| formula | space group | system | functional | average screening-induced shift of the oxygen 1s level [eV] |
|---|---|---|---|---|
| α-AgVO3 | C2/c | element: O | DFT-r2SCAN | 0.93 |